## Ba4Mg3Cd in P4/mmm
HSE06 results
elastic constant C33: 28.99 GPa
elastic constant C44: 17.50 GPa
VRH Poisson's ratio: 0.194
polycrystalline longitudinal sound velocity: 3.062 km s⁻¹
shear sound speed (polycrystalline): 1.887 km s⁻¹
θD from the mean sound velocity: 179.2 K

## LiLuNiSi in F-43m
HSE06 results
cell volume per atom: 14.3 Å3/atom

## Ag2CdBr2I2 in P1
LDA results
hole effective mass mh* harmonically averaged over directions: 0.463 m₀

## Rb3PoF in Pm-3m
mBJ+SOC results
computed bandgap: 2.66 eV